hydroxylated (1̄11) face of monoclinic-phase ZrO₂ bearing 4.5 bridging OH groups per square nanometer, C atom (in C7H12HfNO; bonded to H, 2 C and Hf; one of 5 alike) of the adsorbed product of the step O-Hf(C5H5)(NMe2)2* + H2O → O-Hf(C5H5)(NMe2)(OH)* + HNMe2 (earlier: HfCp(NMe2)3 binds at O-H and loses NMe2 as HNMe2), adsorbed at a surface density of 0.75 × 10¹⁴ per cm² by r2SCAN on r2SCAN+rVV10 geometries (remark: the product may have lower forms) -> Bader charge of C (ground state) -0.17 e, Bader charge of C (with the core hole, counting its charge) -1.28 e, adsorbate's gain of Bader electrons with the core hole (which overstates the charge transfer) 0.19, range of the initial-state C 1s shifts over the like atoms (highest less lowest) 0.19 eV
the reaction Al(CH3CH(CH2)CH3)I* → AlI* + CH3CH(CH2)CH3* on Al-terminated θ-CuAl2(001) by RPBE//rev-vdW-DF2 -> activation barrier from the adsorbed reactant 0.62 eV
hydrolytic splitting of the Ge–Ge bond of the Ge model cluster Ge(GeH₃)(OH)₂-GeH₃ in water with the help of NH₃, associative pathway, 3 additional explicit waters, etchant concentration 1 mol/L by ωB97M-V/SMD//B3LYP-D4 (remark: this method missed its lab check; ωB97M-V's barriers for Ge and SiGe are far above those from measured etch rates) -> gas-phase electronic part of the Gibbs energy barrier at 25 °C 65.0 kJ/mol, continuum solvation part of the Gibbs energy barrier at 25 °C -15.5 kJ/mol, zero-point part of the Gibbs energy barrier at 25 °C -1.9 kJ/mol, thermal enthalpy part of the Gibbs energy barrier at 25 °C -3.5 kJ/mol, entropic (-TΔS) part of the Gibbs energy barrier at 25 °C 61.6 kJ/mol
SiC in F-43m, V on Si's site at the intrinsic stacking fault on (111), charge +1, relative to its site in the bulk on the polar fault's lower-energy side by r2SCAN (VASP) (remark: not checked against measurements; uncertain by about 0.01 eV from the potential step across the fault) -> site energy (0.3 Å from the fault's middle towards the cation face, in hexagonal stacking) 0.131 eV, site energy (2.2 Å from the fault's middle towards the anion face, in hexagonal stacking) 0.218 eV, site energy (2.8 Å from the fault's middle towards the cation face, in cubic stacking) 0.031 eV, site energy (4.7 Å from the fault's middle towards the anion face, in cubic stacking) 0.250 eV, site energy (12.3 Å from the fault's middle towards the anion face, in cubic stacking) 0.244 eV